Relaxed structures from a DFT study of Ta on Si's site at the C core of the Frank partial of vacancy type in SiC (P63mc)

They can include metastable forms and reference structures, such as a clean host or a free molecule. Learned potentials proposed many of the starting structures, and made any amorphous part.

The defect in the dipole's cell (C360Si359Ta, charge -1), relaxed in r2SCAN:
720
Lattice="15.9459 -19.0004 0.0069 16.0182 19.0004 0.1043 0 0 12.3107" pbc="T T T"
C 14.193 -6.486 0.045
Si 24.799 -8.026 0.065
C 19.479 -6.545 0.06
Si 15.981 -5.927 0.058
Si 21.236 -5.856 0.065
C 16.024 -4.058 0.084
C 21.249 -3.997 0.077
C 10.7 -3.713 0.059
Si 17.793 -3.433 0.084
Si 12.541 -3.336 0.089
C 17.86 -1.563 0.106
Si 16.126 -0.931 0.123
Si 21.348 -0.898 0.096
C 16.103 0.932 0.139
C 21.237 0.919 0.13
Si 19.525 1.543 0.122
C 9.007 2.993 0.089
C 14.288 3.414 0.131
C 19.488 3.418 0.108
Si 10.746 3.787 0.119
Si 21.259 3.964 0.1
Si 16.035 4.058 0.117
C 10.701 5.635 0.097
Si 7.12 5.768 0.057
C 21.28 5.838 0.09
C 16.01 5.932 0.1
Si 12.468 6.394 0.1
Si 17.777 6.565 0.094
C 7.13 7.667 0.06
C 12.473 8.267 0.086
Si 10.665 8.699 0.079
Si 15.995 9.079 0.083
C 10.665 10.575 0.067
C 12.66 -1.503 0.166
Si 10.949 -0.862 0.186
C 11.007 0.939 0.21
Si 14.378 1.555 0.163
Ta 8.979 0.952 0.491
Si 6.321 0.195 1.33
C 7.985 -3.34 1.439
Si 4.449 -2.329 1.442
C 4.486 -0.368 1.375
C 16.794 -16.754 1.493
C 18.627 -14.202 1.529
C 13.243 -14.036 1.522
Si 15.035 -13.489 1.528
C 15.048 -11.569 1.549
C 9.735 -11.102 1.53
Si 13.289 -10.824 1.544
C 7.945 -8.395 1.512
Si 11.514 -8.152 1.544
C 6.159 -5.69 1.489
Si 7.964 -5.251 1.479
C 2.627 -2.909 1.466
Si 0.789 0.322 1.457
C 6.39 2.263 1.483
Si 2.669 2.877 1.486
Si 20.411 -13.518 1.552
C 20.407 -11.589 1.574
Si 18.611 -10.994 1.564
C 18.6 -9.096 1.578
C 13.268 -8.928 1.557
C 23.925 -8.739 1.602
Si 16.831 -8.455 1.574
Si 22.118 -8.296 1.593
C 16.842 -6.566 1.593
C 22.117 -6.433 1.602
C 11.517 -6.266 1.558
Si 18.61 -5.932 1.601
Si 13.337 -5.832 1.585
Si 23.865 -5.697 1.604
C 18.642 -4.063 1.619
C 13.388 -3.979 1.622
C 23.841 -3.884 1.608
Si 15.178 -3.415 1.627
Si 20.396 -3.397 1.619
Si 9.802 -3.027 1.599
Si 25.486 -2.948 1.607
C 29.113 -2.931 1.599
C 20.48 -1.543 1.634
Si 24.216 -1.065 1.601
Si 18.727 -0.931 1.644
C 30.906 -0.306 1.584
C 25.293 0.466 1.572
Si 27.189 0.527 1.59
C 27.379 2.523 1.607
Si 29.19 3.024 1.609
C 22.099 3.348 1.639
Si 8.057 3.373 1.63
Si 23.886 3.78 1.613
Si 18.646 4.048 1.646
C 8.029 5.257 1.618
C 23.939 5.64 1.617
C 13.372 5.848 1.642
C 18.641 5.928 1.634
Si 25.758 5.993 1.624
Si 9.789 6.122 1.632
Si 15.131 6.54 1.637
Si 20.423 6.491 1.628
C 9.801 7.997 1.621
Si 7.985 8.389 1.603
C 15.124 8.426 1.624
C 20.419 8.38 1.619
Si 23.995 8.708 1.621
Si 13.333 8.953 1.624
Si 18.659 9.067 1.619
C 13.32 10.849 1.611
C 18.641 10.968 1.608
Si 11.511 11.315 1.606
Si 22.2 11.396 1.609
Si 16.858 11.629 1.608
C 11.495 13.225 1.6
C 16.84 13.552 1.597
Si 13.216 14.098 1.599
Si 18.634 14.163 1.591
Si 14.971 16.757 1.585
C 15.258 -1.55 1.661
Si 13.535 -0.913 1.695
C 13.531 0.929 1.708
C 18.667 0.929 1.661
Si 22.192 1.479 1.676
Si 16.946 1.562 1.671
C 11.671 3.33 1.672
C 16.889 3.44 1.656
Si 13.411 3.998 1.666
C 9.869 -1.165 1.769
Si 11.796 1.517 1.764
C 8.621 -0.186 2.239
C 7.2 -0.655 2.723
C 14.052 -16.692 3.039
Si 15.876 -16.1 3.038
C 8.83 -5.96 3.033
Si 5.296 -4.98 3.023
C 5.317 -3.043 2.992
Si 7.138 -2.58 2.951
C 1.721 -0.329 2.985
Si 3.552 0.3 2.952
C 3.6 2.231 3.014
Si 5.415 2.901 3.045
C 15.922 -14.173 3.062
Si 17.716 -13.556 3.072
Si 12.386 -13.3 3.064
C 17.722 -11.637 3.096
C 12.39 -11.382 3.08
Si 15.945 -10.969 3.092
Si 21.265 -10.876 3.121
Si 10.639 -10.577 3.071
C 15.937 -9.073 3.108
C 21.252 -8.993 3.127
C 10.602 -8.68 3.077
Si 14.179 -8.366 3.101
Si 19.474 -8.429 3.122
Si 24.8 -8.027 3.143
Si 8.847 -7.864 3.051
C 14.194 -6.486 3.121
C 19.48 -6.545 3.138
C 24.8 -6.161 3.143
Si 15.981 -5.927 3.134
Si 21.236 -5.857 3.142
Si 10.656 -5.577 3.095
Si 26.519 -5.245 3.146
C 10.696 -3.701 3.136
Si 22.99 -3.302 3.147
C 26.491 -3.323 3.145
Si 28.159 -2.32 3.138
C 23.148 -1.417 3.146
C 28.084 -0.27 3.13
Si 29.962 0.353 3.128
Si 24.455 1.26 3.101
C 24.714 3.099 3.146
Si 26.545 3.316 3.15
C 5.394 4.865 3.081
Si 7.118 5.767 3.147
C 7.129 7.666 3.142
C 10.665 10.573 3.145
C 21.302 10.834 3.149
C 15.974 10.981 3.149
Si 14.175 11.559 3.148
Si 19.534 11.57 3.147
C 14.147 13.497 3.139
C 19.517 13.488 3.133
Si 15.926 14.186 3.135
C 15.905 16.115 3.124
Si 17.722 16.744 3.11
C 16.024 -4.058 3.16
C 21.25 -3.997 3.154
Si 17.793 -3.433 3.161
Si 12.54 -3.334 3.164
C 17.86 -1.563 3.181
C 12.659 -1.504 3.231
Si 16.124 -0.932 3.197
Si 21.348 -0.898 3.173
C 16.098 0.932 3.21
C 21.237 0.919 3.207
Si 19.525 1.543 3.198
Si 14.371 1.554 3.238
C 8.988 2.871 3.185
C 14.286 3.413 3.207
C 19.488 3.418 3.185
Si 10.738 3.76 3.209
Si 21.259 3.964 3.177
Si 16.033 4.057 3.194
C 26.611 5.249 3.162
C 10.691 5.614 3.177
C 21.279 5.838 3.168
C 16.009 5.931 3.178
Si 23.08 6.312 3.158
Si 12.464 6.386 3.179
Si 17.776 6.565 3.172
C 23.078 8.195 3.159
C 12.47 8.261 3.165
C 17.769 8.46 3.16
Si 10.664 8.697 3.159
Si 21.323 8.939 3.158
Si 15.995 9.078 3.161
Si 10.947 -0.864 3.281
C 11.005 0.924 3.333
Si 9.194 1.026 3.532
Si 6.31 0.192 4.358
C 7.987 -3.341 4.512
C 2.619 -2.913 4.546
Si 4.438 -2.33 4.522
C 4.473 -0.376 4.457
Si 0.785 0.321 4.538
C 16.792 -16.755 4.57
C 18.625 -14.202 4.606
C 13.243 -14.036 4.599
Si 15.035 -13.489 4.605
Si 20.409 -13.519 4.629
C 15.048 -11.569 4.626
C 9.735 -11.102 4.607
Si 18.61 -10.995 4.641
Si 13.289 -10.823 4.622
C 13.268 -8.928 4.634
C 7.945 -8.396 4.59
Si 11.514 -8.151 4.621
C 11.517 -6.264 4.633
C 6.16 -5.69 4.567
Si 7.965 -5.248 4.559
C 25.293 0.466 4.65
C 6.351 2.271 4.568
Si 2.667 2.877 4.565
C 20.406 -11.59 4.651
C 18.6 -9.096 4.656
C 23.926 -8.74 4.68
Si 16.831 -8.455 4.652
Si 22.119 -8.297 4.671
C 16.843 -6.566 4.67
C 22.117 -6.434 4.68
Si 18.61 -5.932 4.678
Si 13.338 -5.832 4.661
Si 23.865 -5.697 4.682
C 18.642 -4.063 4.696
C 13.39 -3.98 4.696
C 23.841 -3.884 4.685
Si 15.179 -3.416 4.703
Si 20.396 -3.397 4.696
Si 9.806 -3.018 4.684
Si 25.486 -2.948 4.685
C 29.113 -2.931 4.677
C 15.261 -1.551 4.735
C 20.481 -1.544 4.711
Si 24.215 -1.065 4.679
Si 18.727 -0.932 4.72
C 30.904 -0.306 4.663
Si 27.189 0.527 4.668
C 18.667 0.928 4.736
Si 16.945 1.562 4.745
C 27.379 2.522 4.685
Si 29.19 3.024 4.687
Si 8.033 3.316 4.706
C 22.098 3.348 4.716
C 16.889 3.44 4.732
Si 23.886 3.779 4.69
Si 13.411 3.996 4.744
Si 18.646 4.047 4.723
C 8.032 5.223 4.689
C 23.938 5.639 4.695
C 13.372 5.846 4.72
C 18.641 5.927 4.712
Si 25.758 5.993 4.702
Si 9.782 6.11 4.711
Si 15.13 6.539 4.715
Si 20.423 6.491 4.706
C 9.8 7.99 4.698
Si 7.985 8.388 4.681
C 15.124 8.425 4.702
C 20.419 8.38 4.698
Si 23.995 8.708 4.699
Si 13.332 8.95 4.701
Si 18.658 9.066 4.698
C 13.32 10.847 4.688
C 18.64 10.967 4.689
Si 11.511 11.314 4.684
Si 22.2 11.397 4.688
Si 16.857 11.628 4.687
C 11.495 13.225 4.678
C 16.838 13.55 4.676
Si 13.215 14.097 4.677
Si 18.631 14.16 4.669
Si 14.97 16.756 4.664
Si 13.537 -0.913 4.766
C 13.547 0.929 4.788
Si 11.816 1.512 4.846
Si 22.192 1.479 4.753
C 11.675 3.326 4.756
C 9.929 -1.179 4.861
C 8.748 -0.083 5.163
C 7.271 -0.571 5.729
Si 7.17 -2.528 6.004
Si 3.554 0.298 6.027
C 14.052 -16.692 6.117
Si 15.876 -16.1 6.116
C 15.922 -14.173 6.14
Si 17.715 -13.556 6.15
Si 12.386 -13.3 6.141
Si 10.639 -10.577 6.148
Si 8.848 -7.863 6.129
C 8.832 -5.96 6.11
Si 5.308 -4.964 6.099
C 5.339 -3.016 6.066
C 1.72 -0.329 6.065
C 3.591 2.232 6.094
Si 5.403 2.907 6.115
C 17.722 -11.637 6.174
C 12.391 -11.382 6.157
Si 15.945 -10.969 6.169
Si 21.267 -10.879 6.198
C 15.937 -9.073 6.185
C 21.253 -8.995 6.204
C 10.602 -8.681 6.154
Si 14.179 -8.366 6.178
Si 19.474 -8.43 6.2
Si 24.8 -8.026 6.22
C 14.195 -6.487 6.197
C 19.479 -6.545 6.215
C 24.8 -6.161 6.221
Si 15.982 -5.928 6.211
Si 21.236 -5.857 6.22
Si 10.659 -5.579 6.173
Si 26.519 -5.245 6.223
C 16.026 -4.058 6.236
C 21.249 -3.998 6.232
C 10.703 -3.71 6.213
Si 17.794 -3.433 6.238
Si 12.546 -3.337 6.24
Si 22.989 -3.302 6.225
C 26.491 -3.323 6.223
Si 28.159 -2.32 6.217
C 23.147 -1.417 6.224
C 28.084 -0.27 6.208
Si 29.963 0.353 6.207
Si 24.455 1.26 6.179
C 24.713 3.099 6.224
Si 26.545 3.316 6.228
C 5.389 4.87 6.16
C 26.611 5.249 6.24
Si 7.12 5.756 6.216
C 21.279 5.837 6.245
Si 23.08 6.312 6.236
Si 17.777 6.565 6.25
C 7.13 7.659 6.215
C 23.079 8.195 6.237
C 12.47 8.26 6.242
C 17.769 8.459 6.239
Si 10.663 8.695 6.235
Si 21.324 8.94 6.236
Si 15.995 9.078 6.239
C 10.665 10.572 6.222
C 21.303 10.836 6.228
C 15.974 10.981 6.228
Si 14.175 11.559 6.226
Si 19.538 11.574 6.224
C 14.147 13.497 6.217
C 19.525 13.498 6.21
Si 15.926 14.187 6.213
C 15.904 16.115 6.203
Si 17.721 16.745 6.189
C 17.863 -1.564 6.258
C 12.681 -1.51 6.311
Si 16.129 -0.933 6.272
Si 21.347 -0.898 6.251
C 16.108 0.931 6.288
C 21.236 0.919 6.284
Si 19.524 1.543 6.275
Si 14.383 1.553 6.314
C 8.989 2.868 6.264
C 14.289 3.413 6.284
C 19.488 3.418 6.262
Si 10.736 3.757 6.286
Si 21.258 3.963 6.255
Si 16.035 4.057 6.271
C 10.691 5.612 6.255
C 16.01 5.931 6.255
Si 12.463 6.384 6.256
Si 10.975 -0.866 6.36
C 11.038 0.923 6.414
Si 9.223 1.029 6.557
Si 6.352 0.229 7.402
C 4.497 -0.362 7.526
C 6.164 -5.683 7.643
Si 7.968 -5.238 7.631
C 7.996 -3.325 7.58
C 2.629 -2.906 7.622
Si 4.453 -2.314 7.594
Si 0.79 0.322 7.617
C 6.355 2.286 7.642
Si 2.666 2.877 7.642
C 16.792 -16.754 7.65
C 18.624 -14.202 7.685
C 13.243 -14.036 7.677
Si 15.035 -13.489 7.683
Si 20.408 -13.516 7.706
C 15.049 -11.569 7.704
C 20.405 -11.587 7.729
C 9.735 -11.101 7.685
Si 18.61 -10.994 7.718
Si 13.29 -10.824 7.699
C 18.599 -9.095 7.733
C 13.269 -8.929 7.712
Si 16.83 -8.454 7.729
C 7.945 -8.395 7.667
Si 22.119 -8.297 7.748
Si 11.516 -8.155 7.697
C 16.842 -6.566 7.749
C 11.52 -6.271 7.708
Si 13.34 -5.835 7.738
C 30.906 -0.306 7.742
C 25.292 0.466 7.728
Si 27.189 0.527 7.746
Si 18.637 14.167 7.746
Si 14.971 16.757 7.742
C 23.926 -8.739 7.756
C 22.116 -6.434 7.758
Si 18.61 -5.932 7.756
Si 23.865 -5.697 7.76
C 18.641 -4.063 7.774
C 13.396 -3.984 7.773
C 23.841 -3.884 7.763
Si 15.183 -3.417 7.78
Si 20.396 -3.397 7.774
Si 9.816 -3.017 7.753
Si 25.486 -2.948 7.762
C 29.113 -2.931 7.756
C 15.274 -1.554 7.813
C 20.48 -1.544 7.789
Si 24.215 -1.065 7.757
Si 13.555 -0.914 7.84
Si 18.727 -0.932 7.799
C 18.669 0.928 7.815
Si 22.191 1.479 7.831
Si 16.948 1.561 7.824
C 27.379 2.523 7.763
Si 29.19 3.024 7.764
Si 8.037 3.321 7.774
C 11.681 3.329 7.832
C 22.098 3.347 7.794
C 16.89 3.439 7.81
Si 23.886 3.779 7.768
Si 13.416 3.998 7.821
Si 18.647 4.047 7.801
C 8.032 5.227 7.765
C 23.938 5.639 7.773
C 13.374 5.848 7.798
C 18.642 5.927 7.789
Si 25.758 5.993 7.78
Si 9.781 6.112 7.786
Si 15.132 6.54 7.792
Si 20.423 6.491 7.784
C 9.799 7.991 7.775
Si 7.985 8.389 7.755
C 15.124 8.426 7.78
C 20.419 8.381 7.776
Si 23.996 8.709 7.777
Si 13.333 8.951 7.778
Si 18.659 9.068 7.775
C 13.32 10.848 7.766
C 18.642 10.97 7.766
Si 11.511 11.314 7.761
Si 22.203 11.401 7.764
Si 16.859 11.631 7.764
C 11.495 13.225 7.756
C 16.842 13.554 7.753
Si 13.216 14.098 7.755
C 9.944 -1.178 7.927
C 13.566 0.928 7.866
Si 11.84 1.516 7.916
C 8.763 -0.067 8.194
C 7.285 -0.555 8.789
C 5.349 -3.009 9.142
Si 7.18 -2.519 9.073
C 1.734 -0.326 9.143
Si 3.576 0.303 9.1
C 14.052 -16.691 9.195
Si 15.876 -16.099 9.194
C 15.922 -14.172 9.218
Si 17.716 -13.556 9.228
Si 12.386 -13.3 9.219
C 12.391 -11.382 9.235
Si 15.945 -10.969 9.247
Si 10.639 -10.577 9.226
C 10.603 -8.68 9.232
Si 8.847 -7.862 9.205
C 8.832 -5.957 9.185
Si 10.663 -5.587 9.244
Si 5.312 -4.959 9.175
C 3.599 2.236 9.173
Si 5.41 2.913 9.186
C 5.39 4.874 9.237
C 17.723 -11.637 9.252
Si 21.265 -10.876 9.275
C 15.937 -9.072 9.263
C 21.251 -8.992 9.282
Si 14.179 -8.366 9.257
Si 19.473 -8.429 9.277
Si 24.799 -8.026 9.298
C 14.194 -6.486 9.277
C 19.479 -6.544 9.293
C 24.8 -6.161 9.299
Si 15.981 -5.927 9.29
Si 21.235 -5.856 9.298
Si 26.519 -5.245 9.301
C 16.025 -4.058 9.317
C 21.249 -3.997 9.31
C 10.713 -3.725 9.279
Si 17.793 -3.434 9.317
Si 12.553 -3.342 9.315
Si 22.989 -3.302 9.302
C 26.49 -3.322 9.3
Si 28.159 -2.319 9.294
C 17.862 -1.564 9.339
C 23.147 -1.417 9.302
Si 21.347 -0.898 9.329
C 28.084 -0.269 9.286
Si 29.963 0.353 9.285
Si 24.455 1.26 9.257
C 8.998 2.881 9.336
C 24.713 3.099 9.301
Si 26.545 3.316 9.305
C 19.488 3.418 9.34
Si 21.258 3.963 9.333
Si 16.037 4.058 9.349
C 26.611 5.25 9.317
C 10.693 5.619 9.331
Si 7.116 5.769 9.285
C 21.279 5.837 9.323
C 16.012 5.932 9.333
Si 23.08 6.312 9.314
Si 12.466 6.388 9.333
Si 17.778 6.566 9.327
C 7.128 7.668 9.289
C 23.079 8.195 9.315
C 12.471 8.263 9.32
C 17.77 8.461 9.316
Si 10.664 8.698 9.311
Si 21.324 8.941 9.313
Si 15.996 9.079 9.316
C 10.665 10.574 9.299
C 21.304 10.838 9.305
C 15.975 10.983 9.305
Si 14.176 11.56 9.303
Si 19.54 11.577 9.301
C 14.149 13.498 9.294
C 19.53 13.502 9.287
Si 15.929 14.189 9.29
C 15.909 16.117 9.28
Si 17.729 16.749 9.265
C 12.699 -1.516 9.382
Si 11.004 -0.873 9.41
Si 16.128 -0.933 9.354
C 16.111 0.931 9.37
C 21.236 0.919 9.363
Si 19.524 1.543 9.355
Si 14.389 1.554 9.394
C 14.292 3.414 9.362
Si 10.745 3.767 9.359
C 11.063 0.918 9.477
Si 9.263 1.052 9.578
Si 6.374 0.248 10.483
C 4.522 -0.358 10.61
C 16.795 -16.753 10.727
C 7.946 -8.395 10.744
C 6.165 -5.682 10.72
Si 7.969 -5.239 10.708
C 8.003 -3.322 10.659
C 2.636 -2.903 10.7
Si 4.463 -2.313 10.671
Si 0.792 0.323 10.691
C 6.374 2.294 10.72
Si 2.669 2.878 10.719
C 18.627 -14.201 10.763
C 13.243 -14.035 10.755
Si 15.035 -13.489 10.761
Si 20.411 -13.517 10.785
C 15.048 -11.568 10.782
C 20.407 -11.588 10.808
C 9.735 -11.101 10.763
Si 18.61 -10.994 10.797
Si 13.289 -10.824 10.777
C 18.599 -9.096 10.811
C 13.268 -8.929 10.79
C 23.925 -8.738 10.834
Si 16.83 -8.455 10.807
Si 22.118 -8.296 10.826
Si 11.515 -8.153 10.777
C 16.842 -6.566 10.827
C 22.116 -6.433 10.836
C 11.518 -6.267 10.79
Si 18.61 -5.932 10.834
Si 13.338 -5.833 10.819
Si 23.865 -5.697 10.837
C 23.841 -3.884 10.841
Si 9.832 -3.052 10.813
Si 25.486 -2.948 10.84
C 29.114 -2.93 10.833
Si 24.215 -1.065 10.835
C 30.908 -0.305 10.818
C 25.292 0.466 10.805
Si 27.189 0.527 10.824
C 27.379 2.523 10.841
Si 29.19 3.024 10.842
Si 8.053 3.359 10.838
Si 23.886 3.78 10.846
C 8.028 5.253 10.831
Si 7.984 8.39 10.832
C 13.32 10.85 10.843
C 18.643 10.972 10.842
Si 11.511 11.315 10.838
Si 22.203 11.401 10.842
Si 16.86 11.632 10.841
C 11.495 13.226 10.833
C 16.844 13.555 10.831
Si 13.216 14.098 10.832
Si 18.64 14.169 10.823
Si 14.972 16.758 10.818
C 18.641 -4.063 10.853
C 13.391 -3.98 10.857
Si 15.18 -3.416 10.861
Si 20.396 -3.397 10.852
C 15.263 -1.552 10.898
C 20.48 -1.544 10.868
Si 13.542 -0.91 10.925
Si 18.727 -0.932 10.878
C 13.56 0.931 10.944
C 18.668 0.928 10.895
Si 22.192 1.479 10.909
Si 16.947 1.562 10.905
C 11.683 3.338 10.906
C 22.098 3.348 10.872
C 16.89 3.44 10.89
Si 13.419 4.001 10.898
Si 18.646 4.048 10.879
C 23.939 5.64 10.85
C 13.375 5.851 10.875
C 18.642 5.928 10.867
Si 25.758 5.993 10.857
Si 9.785 6.122 10.862
Si 15.133 6.541 10.87
Si 20.423 6.491 10.861
C 9.8 7.998 10.851
C 15.125 8.427 10.857
C 20.419 8.381 10.853
Si 23.996 8.709 10.854
Si 13.334 8.953 10.855
Si 18.66 9.069 10.853
C 9.986 -1.225 10.957
Si 11.835 1.527 10.985
C 8.851 -0.17 11.143
C 7.364 -0.544 11.884
C 5.356 -3.003 12.22
Si 7.196 -2.543 12.173
C 1.731 -0.327 12.217
Si 3.568 0.304 12.174
C 3.602 2.234 12.25
C 14.053 -16.691 12.272
Si 15.876 -16.099 12.271
C 15.922 -14.172 12.296
Si 17.716 -13.556 12.305
Si 12.386 -13.3 12.297
C 17.723 -11.637 12.33
C 12.39 -11.382 12.313
Si 15.945 -10.969 12.325
Si 10.639 -10.577 12.304
C 15.937 -9.072 12.341
C 10.602 -8.68 12.31
Si 14.179 -8.366 12.335
Si 8.847 -7.863 12.283
C 8.83 -5.959 12.264
Si 10.658 -5.584 12.33
Si 5.314 -4.962 12.254
Si 24.455 1.26 12.334
Si 5.416 2.904 12.263
C 5.396 4.866 12.318
Si 17.727 16.747 12.341
Si 21.266 -10.876 12.354
C 21.252 -8.993 12.36
Si 19.473 -8.429 12.355
C 24.8 -6.161 12.376
Si 26.519 -5.245 12.378
Si 22.99 -3.302 12.38
C 26.491 -3.323 12.378
Si 28.159 -2.319 12.371
C 23.147 -1.417 12.38
C 28.084 -0.269 12.363
Si 29.963 0.354 12.361
C 24.713 3.099 12.379
Si 26.545 3.316 12.383
C 26.611 5.249 12.395
Si 23.08 6.312 12.391
C 23.079 8.195 12.392
C 17.769 8.46 12.393
Si 21.324 8.94 12.39
C 21.304 10.836 12.381
C 15.975 10.982 12.382
Si 14.176 11.56 12.38
Si 19.54 11.576 12.379
C 14.149 13.498 12.372
C 19.53 13.503 12.365
Si 15.928 14.189 12.367
C 15.908 16.117 12.356
